Computed values

crystal & symmetry & theory & result \\
\hline
VPd6Au3 & P21/m & DFT-r2SCAN & mean Bader charge (V) 1.27 e; mean Bader charge (Pd) -0.15 e; mean Bader charge (Au) -0.12 e \\
Mo2 Ni1 P3 & No. 12 & DFT-r2SCAN & mean Bader charge (Mo) 0.90 e; mean Bader charge (Ni) 0.20 e; mean Bader charge (P) -0.67 e \\
Ag1 Se6 Sn3 & No. 146 & r2SCAN+rVV10 & mean Bader charge (Ag) 0.33 e; mean Bader charge (Sn) 1.27 e; mean Bader charge (Se) -0.69 e \\
SmB2C2 & P4/mbm & DFT-r2SCAN & mean Bader charge (Sm) 1.74 e; mean Bader charge (B) 1.72 e; mean Bader charge (C) -2.59 e \\
F6 Ga1 Rb2 Tl1 & No. 225 & DFT-r2SCAN & mean Bader charge (Rb) 0.92 e; mean Bader charge (Tl) 0.89 e; mean Bader charge (Ga) 2.18 e; mean Bader charge (F) -0.82 e \\
ScSBr & Pmmn & r2SCAN+rVV10 & mean Bader charge (Sc) 1.89 e; mean Bader charge (S) -1.25 e; mean Bader charge (Br) -0.65 e \\
ScHf5 & P-62m & DFT-r2SCAN & mean Bader charge (Sc) 1.25 e; mean Bader charge (Hf) -0.24 e \\
Al5 Pd6 Ti1 & No. 71 & DFT-r2SCAN & mean Bader charge (Ti) 1.53 e; mean Bader charge (Pd) -1.69 e; mean Bader charge (Al) 1.73 e \\
La2Ni4AuSi3 & P-4m2 & DFT-r2SCAN & mean Bader charge (La) 1.57 e; mean Bader charge (Ni) -0.46 e; mean Bader charge (Au) -0.76 e; mean Bader charge (Si) -0.17 e \\
Mn2 P3 & No. 12 & DFT-r2SCAN & mean Bader charge (Mn) 0.74 e; mean Bader charge (P) -0.50 e \\
CoRuSb4 & P2/m & DFT-r2SCAN & mean Bader charge (Co) -0.18 e; mean Bader charge (Ru) -0.40 e; mean Bader charge (Sb) 0.14 e \\
Cr1 S6 Ta2 & No. 12 & r2SCAN+rVV10 & mean Bader charge (Cr) 1.09 e; mean Bader charge (Ta) 2.10 e; mean Bader charge (S) -0.88 e \\
Mg6 Pt1 Zn1 & No. 139 & DFT-r2SCAN & mean Bader charge (Mg) 0.85 e; mean Bader charge (Pt) -3.58 e; mean Bader charge (Zn) -1.53 e \\
Ca1 Hf1 O6 W1 & No. 163 & DFT-r2SCAN & mean Bader charge (Ca) 1.68 e; mean Bader charge (Hf) 2.70 e; mean Bader charge (W) 3.15 e; mean Bader charge (O) -1.25 e \\
rutile-type CaBr2 & - & r2SCAN+rVV10 & mean Bader charge (Ca) 1.58 e; mean Bader charge (Br) -0.79 e \\
MnRh2Ga3 & P4/mmm & DFT-r2SCAN & mean Bader charge (Mn) 0.29 e; mean Bader charge (Rh) -0.69 e; mean Bader charge (Ga) 0.36 e \\